Simulation summary

formula  symmetry  case  functional  remark  relative decrease in lattice thermal conductivity κL at 300 K [%]  thermal resistivity increment ΔW (300 K) [m K/kW]
BN (boron nitride)  No. 216  Mg interstitial, +2 charge state, 1 × 10²⁰ defects per cm³, excluding phonon scattering by free carriers  PBEsol (partly with r2SCAN force constants) + T-matrix and Boltzmann transport  the same calculation in r2SCAN missed its lab check on dopants that give free carriers; the defect's scattering is probably a little low; from a small supercell, whose images affect the defect strongly  65  2.1
zinc-blende gallium monoarsenide  No. 216  Sc dopant on a Ga site, neutral, defect concentration 1 × 10²⁰ cm⁻³  HSE06 (partly with r2SCAN force constants) + T-matrix and Boltzmann transport  the same calculation in r2SCAN missed its lab check; from a small supercell, whose images affect the defect strongly  40  15
wurtzite aluminium nitride  -  B interstitial, charge state +3, free-carrier scattering neglected, defect concentration 1 × 10²⁰ cm⁻³, directionally averaged  PBEsol (partly with r2SCAN force constants) + T-matrix and Boltzmann transport  the same calculation in r2SCAN missed its lab check on dopants that give free carriers; the defect's scattering is probably a little low; from a small supercell, whose images affect the defect strongly  62  5.3
zinc-blende boron monoarsenide  -  Si dopant on an As site, -1 charge state, 1 × 10²⁰ defects per cm³, excluding phonon scattering by free carriers  PBEsol (partly with r2SCAN force constants) + T-matrix and Boltzmann transport  the same calculation in r2SCAN missed its lab check on dopants that give free carriers  80  3.2